Zn<sub>4</sub>SeS<sub>3</sub> (No. 215), point defect C<sub>S</sub>, ordered alloy, elemental reference states for all atomic chemical potentials by rev-vdW-DF2 with HSE06 band edges (remark: not checked against measurements) -> defect formation energy at mid-gap 5.30 eV, preferred defect charge q with the electron chemical potential at mid-gap -1 e
tungsten sulfide (WS<sub>2</sub>), W knock-on, 2H stacking, CN = 6 (S), N = 150 atoms, T = 0 K, lattice from r2SCAN+rVV10, recoil tilted ~3° from [-1010], 38° from the vector to a bonded atom, impact parameter b = 1.5 Å for the S 1.9 Å downrange, E<sub>PKA</sub> = 32.6 eV, single run by r2SCAN molecular dynamics (remark: may be off, as a trajectory didn't conserve energy well) -> excess potential energy over the defect-free crystal at t = 8.88 fs 3.71 eV, excess potential energy over the defect-free crystal at t = 13.05 fs 6.98 eV, excess potential energy over the defect-free crystal at t = 20.08 fs 10.00 eV, excess potential energy over the defect-free crystal at t = 29.52 fs 14.42 eV, excess potential energy over the defect-free crystal at t = 41.28 fs 19.94 eV, excess potential energy over the defect-free crystal at t = 66.12 fs 23.06 eV